DFT (PBE) gives trigonal Al3InN4 (space group P3m1) a theoretical minimum direct energy gap of 1.414 eV. HSE06@PBE predicts that tetragonal ZnCs3Cl5 (space group I4/mcm) ([100] axis strained uniaxially by +0.5%) has a theoretical minimum direct energy gap of 5.855 eV. HSE06@PBE predicts that trigonal GeBi2Sb2Te7 (space group P3m1) ((0001) in-plane biaxial strain of +3%, no out-of-plane cell relaxation) (remark: doubtful: the step to a band edge, which was taken from another method's bands, may not hold here) has a theoretical minimum direct energy gap of 0.461 eV. DFT (PBE) predicts that monoclinic W2ZnCdO8 (space group P2) ([001] axis strained uniaxially by -0.8%) has a theoretical minimum direct energy gap of 3.002 eV.